Computed values

| formula | space group | case | theory | result |
|---|---|---|---|---|
| CdCrF5 | C2/c, monoclinic | - | r2SCAN+U | E_hull 26 meV per atom; density 4.45 g/cm³ |
| Cs3Cu2SnBr9 | P-3m1, trigonal | tin-119 Mössbauer spectra | r2SCAN+rVV10 | tin isomer shift referenced to SnO2 or CaSnO3 2.46 mm/s; Sn quadrupole splitting -0.03 mm/s; zz component of the Sn electric-field-gradient tensor in its principal axis system 0.41 ×10²¹ V/m²; asymmetry parameter η of the Sn EFG tensor 0.00 |
| In3UBr6 | P21/c | - | r2SCAN+U | mean atomic volume 37.1 A^3/atom |
| MgCo5(P2O7)4 | P-1, triclinic | - | r2SCAN+U shifted to the HSE06 gap | static index of refraction (electronic only) 1.80; optical dielectric constant 3.23; optical constant n at 589 nm 2.00; long-wavelength Δn 0.131; optical anisotropy Δn (589 nm) 0.361; direct-transition absorption onset at α = 1 × 10⁴ cm⁻¹ 1.48 eV |
| Sr2Cu4ZnGa3 | P-4m2, tetragonal | - | r²SCAN | zz component of the Sr electric-field-gradient tensor in its principal axis system -0.81 ×10²¹ V/m²; asymmetry parameter η of the Sr EFG tensor 0.38; magnitude of the Sr quadrupole coupling constant 5.95 MHz; highest nuclear quadrupole resonance frequency of strontium 0.979 MHz; zz component of the Zn electric-field-gradient tensor in its principal axis system 3.77 ×10²¹ V/m²; asymmetry parameter η of the Zn EFG tensor 0.00 |
| Ti4GaC2Se | P-6m2, hexagonal | - | r²SCAN | average Bader volume per Ti atom 9.4 Å3; average Bader volume per Ga atom 23.0 Å3; average Bader volume per C atom 13.7 Å3; average Bader volume per Se atom 20.5 Å3 |
| C8H12Cl2O4 | P21/c, monoclinic | - | r2SCAN+rVV10 | number of electrons in occupied 2p states per C atom 2.7; centre of gravity of the occupied C 2p states with respect to the top of the valence band -4.32 eV; number of electrons in occupied 1s states per H atom 0.7; centre of gravity of the occupied H 1s states with respect to the top of the valence band -4.34 eV; number of electrons in occupied 2p states per O atom 4.5; centre of gravity of the occupied O 2p states with respect to the top of the valence band -2.92 eV |
| Ba2YZrO6 | Fm-3m, cubic | - | r²SCAN | intraband plasma frequency 1.87 eV; √⟨v_F²⟩ 2.08 ×10⁵ m/s; ρλ 30.4 ×10⁻¹⁶ Ω m²; degree of spin polarization of the current -100 % |